* polar orthorhombic (Pca21) Hf0.75Zr0.25O2 with Ga on 12.5% of the cation sites and compensating vacancies on 3.12% of the O sites, fully relaxed, single Hf21Zr7Ga4O62 SQS: r²SCAN+rVV10 (remark: not checked against measurements) tr(ε∞)/3 4.66
* polar orthorhombic (Pca21) Hf0.5Zr0.5O2 with La on 6.25% of the cation sites, Y on 6.25% of the cation sites and compensating vacancies on 3.12% of the O sites, stress-free, one quasi-random Hf14Zr14La2Y2O62 cell: HSE06 (remark: not checked against measurements) tr(ε∞)/3 4.42
* 12.5 cat.% Y + 6.25 cat.% Ge co-doped tetragonal HfO2 (P42/nmc) with compensating O vacancies on 3.12% of O sites, fully relaxed, single Hf26Y4Ge2O62 SQS: r2SCAN (remark: not checked against measurements; the tetragonal cell is distorted, and is tetragonal only on average) tr(ε∞)/3 4.56
* tetragonal polymorph of HfO2 (P42/nmc) with 3.12% of its cation sites taken by Mg and 6.25% by Nb, fully relaxed, single Hf29Nb2MgO64 SQS: HSE06 (remark: not checked against measurements; the tetragonal cell is distorted, and is tetragonal only on average; the cell is held, and may deform if free) tr(ε∞)/3 4.39
* P21/c ZrO2 with 3.12% of the cations replaced by La and 3.12% by V, fully relaxed, single Zr30LaVO64 SQS: r²SCAN+rVV10 (remark: not checked against measurements) tr(ε∞)/3 4.95
* t-HfO2:Y (P42/nmc) with 12.5% Y on the cation sublattice and 3.12% charge-compensating V_O on the O sublattice, epitaxial constraint: polar phase (001), biaxial strain -2%, orientation of lowest energy for this phase, 1 SQS, Hf28Y4O62: r2SCAN (remark: not checked against measurements; the tetragonal cell is distorted, and is tetragonal only on average) tr(ε∞)/3 4.61
* polar orthorhombic (Pca21) HfO2 with V on 12.5% of the cation sites and N on 6.25% of the anion sites, stress-free, one quasi-random Hf28V4O60N4 cell: r²SCAN+rVV10 (remark: not checked against measurements) tr(ε∞)/3 5.10
* La- and W-codoped o-Hf0.5Zr0.5O2 (Pca2₁), La at 6.25% and W at 3.12% of the cation sublattice, fully relaxed, single Zr15Hf14La2WO64 SQS: PBEsol (remark: not checked against measurements) tr(ε∞)/3 5.39
* 12.5 cat.% La + 6.25 cat.% Si co-doped tetragonal HfO2 (P42/nmc) with compensating O vacancies on 3.12% of O sites, fully relaxed, single Hf26La4Si2O62 SQS: r²SCAN+rVV10 (remark: not checked against measurements; the tetragonal cell is distorted, and is tetragonal only on average) tr(ε∞)/3 4.55
* Ba- and W-codoped o-HfO2 (Pca2₁), Ba at 3.12% and W at 3.12% of the cation sublattice, fully relaxed, single Hf30BaWO64 SQS: r2SCAN (remark: not checked against measurements) tr(ε∞)/3 4.77
* t-ZrO2:Nd (P42/nmc) with 6.25% Nd on the cation sublattice and 1.56% charge-compensating V_O on the O sublattice, epitaxial constraint: polar phase (111), biaxial strain +2%, orientation of lowest energy for this phase, 1 SQS, Zr30Nd2O63: r2SCAN (remark: not checked against measurements; the tetragonal cell is distorted, and is tetragonal only on average) tr(ε∞)/3 4.94
* t-Hf0.75Zr0.25O2:Ba (P42/nmc) with 6.25% Ba on the cation sublattice and 3.12% charge-compensating V_O on the O sublattice, fully relaxed, single Hf23Zr7Ba2O62 SQS: r2SCAN (remark: not checked against measurements; the tetragonal cell is distorted, and is tetragonal only on average) tr(ε∞)/3 4.71